First-principles data

Task: estimate the HSE06 result for tellurium at the bromine position (Te(Br)) (next to 2 Na and 4 Tl) in Tl₃NaBr₄ (Cmmm) (dopant: Te, 12.5%) (remark: doubtful).
Answer: calculated widest gap near the Fermi level 1.748 eV, net spin moment of the cell 0.000 μB and largest spin moment on one atom 0.000 μB

Q: What does PBEsol give for AgV₃S₆ (R3̄)?
A: The lattice constant a is 5.455 Å, the lattice constant c is 20.23 Å, the density is 4.328 g/cm³, the mean distance to the nearest neighbour is 2.346 Å and the shortest distance between two atoms is 2.312 Å.

Task: estimate the r2SCAN+SOC result for neutral carbon at an interstitial site (Cᵢ) in RhTaP (P31m) (27-atom supercell, elemental reference states) (remark: doubtful: it includes the strain energy of another functional's geometry).
Answer: defect formation energy 1.99 eV

Task: estimate the MS2 result for Sn3Te4 (R-3m).
Answer: density of states within about 0.4 eV of the Fermi level 0.524 states/eV per atom

Q: What does HSE06 give for V₉Te₅Se₃ (P1)?
A: The calculated band gap is 0.00 eV.

Q: What does MS2 give for AlCuZr (Imma)?
A: The density of states within about 0.4 eV of the Fermi level is 0.934 states/eV per atom.

Task: estimate the N12 result for a neutral gallium-on-tellurium antisite (Ga(Te)) in Ga₂CuTe₄ (I4̄2m) (supercell size: 35 atoms).
Answer: density of states within about 0.4 eV of the Fermi level 0.379 states/eV per atom

Task: estimate the HSE06 result for the (11-20) surface of Ag3Te (P63/mmc) (9.2 Å film).
Answer: work function 4.72 eV

Task: estimate the r2SCAN result for a (110) slab of Pd₂B (Pnnm) (3.5 Å thick film).
Answer: surface energy 1.45 J/m2

Task: estimate the SevenNet-0 (machine-learned potential) result for K2AgVCl6 (P-3m1).
Answer: energy of formation -1.46 eV/atom

Task: estimate the PBEsol result for the (0001) surface of Au6GeBi2 (P-3m1) (11.6 Å film).
Answer: density of states within about 0.2 eV of the Fermi level 0.390 states/eV per atom

Q: What does PBEsol+DMFT give for a (100) film of Rh₂FeGe (≈8-Å-thick layer, indices in the ordered crystal's lattice basis)?
A: The calculated band gap is 0.00 eV.

Q: What does PBEsol give for Pt4Cu5Al (P-1)?
A: The density of states within about 0.2 eV of the Fermi level is 0.345 states/eV per atom, the shear modulus (Hill average) is 66.74 GPa, the Young's modulus (Hill average) is 181.1 GPa, the Poisson's ratio (Hill average) is 0.357, the longitudinal speed of sound in a polycrystal is 4.583 km/s and the transverse speed of sound in a polycrystal is 2.160 km/s.

Task: estimate the HSE06 result for S substituting for O in K3WO3F3 (R3) (1 in 9).
Answer: calculated widest gap near the Fermi level 4.244 eV and calculated gap between filled and empty levels 4.244 eV
When undoped K3WO3F3 (monoclinic, Cm) is measured, the band gap is 4.3 eV (298 K).

Task: estimate the LDA result for bismuth at the arsenic position (Bi(As)) (next to 6 Zr) in Zr₃HfSb₂As₂ (P3m1) (1 in every 8 substituted) (remark: doubtful: it includes the strain energy of another functional's geometry).
Answer: substitution energy 2.42 eV

Q: What does SCAN+rVV10 give for iron at the copper position (Fe(Cu)) in CuNiMg₂ (Fm3̄m) (1 in every 8 substituted)?
A: The density of states within about 0.4 eV of the Fermi level is 0.468 states/eV per atom, the spin polarisation near the Fermi level is -9.32 %, the net spin moment of the cell is 3.421 μB and the largest spin moment on one atom is 3.013 μB.

Q: What does PBEsol give for the (100) surface of V7Pt (I4/mmm) (6.3 Å film)?
A: The work function is 4.79 eV.

Q: What does r2SCAN give for a (100) slab of Ti₃WC₄ (I4/mmm) (4.3 Å thick film)?
A: The calculated band gap is 0.00 eV.

Q: What does PBEsol give for Co2Ni5Pd (Pm)?
A: The volume is 11.0 Å³/atom.

Task: estimate the r2SCAN result for a (100) slab of Co₂Sc₂Si (Immm) (3.8 Å thick film).
Answer: surface energy 1.83 J/m2

Task: estimate the r2SCAN result for a (010) slab of Zn₂Ir₃Y₃Mg (Amm2) (18.3 Å thick film).
Answer: density of states within about 0.2 eV of the Fermi level 0.411 states/eV per atom

Q: What does HSE06 give for F substituting for N (next to 4 Hf and 2 W) in HfW3N2 (P4mm) (1 in 8)?
A: The substitution energy is 1.15 eV.

Task: estimate the PBEsol result for a neutral silicon-on-gold antisite (Si(Au)) (4-fold site) in Au₂GdSi₂ (P4/nmm) (supercell size: 30 atoms).
Answer: density of states within about 0.4 eV of the Fermi level 0.941 states/eV per atom, spin polarisation near the Fermi level -70.08 %, net spin moment of the cell 41.72 μB and largest spin moment on one atom 6.954 μB

Q: What does M06-SX give for a neutral missing tellurium atom (v(Te)) (site 2 of 3) in Zn₃Mg₂S₂Te₃ (Cm) (supercell size: 30 atoms)?
A: The calculated widest gap near the Fermi level is 1.424 eV and the calculated gap between filled and empty levels is 1.424 eV.